With PET-OMat-S (machine-learned potential), we obtain for monoclinic Ti4Rh3Au5 (C2/m) a formation energy of -0.4 eV/atom. Calculations on monoclinic Ca3Mg3La4 (P2/m) with PET-MAD-S 1.6 (machine-learned potential) (remark: doubtful) yield a Hill shear modulus of 13.50 GPa, a polycrystalline Young's modulus (Hill) of 34.61 GPa, a Poisson's ratio (Hill) of 0.282, a longitudinal sound velocity v_l (polycrystalline) of 3.477 km s⁻¹, a shear sound speed (polycrystalline) of 1.916 km s⁻¹ and a Debye characteristic temperature from elastic data of 196.6 K. Calculations on tetragonal Ru5Ni (P4/mmm) with HSE yield a lowest zone-center optical phonon frequency (negative if imaginary) of 113.7 cm⁻¹. Calculations on cubic MgYPdAg (F-43m) with GGA-PBEsol yield a formation energy of -0.5 eV/atom.